formula  case  functional  remark  ¹⁷O quadrupole coupling constant (C_Q) [MHz]
a-InGaZnO4 (cooling rate 3 K/ps)  O atom (bonded to 1 In, 1 Ga and 1 Zn; 2.67 Å from the defect) at interstitial H (charge +1; as a hydroxyl; nearest metals Zn at 2.3 Å, Ga at 2.4 Å, In at 2.5 Å, In at 2.8 Å and Zn at 3.0 Å)  HSE06 on r2SCAN geometries  such values missed their lab check; a learned potential made the glass; includes a lasting rearrangement of the glass; the sign means little, as η is near 1  4.02